Calculated properties

Within r2SCAN on HSE06 geometries, a Fe-on-Ge substitution in argutite (germanium oxide) (charge -1, spin 5/2, about D2h symmetry, nucleus: Ge with 6 O at 1.84 to 1.93 Å, 2.87 Å from the atom with the most spin, mean of 2 alike) is found to have a ⁷³Ge quadrupolar coupling constant of -23.4 MHz and a local spin population from Voronoi analysis of 0.004 electrons.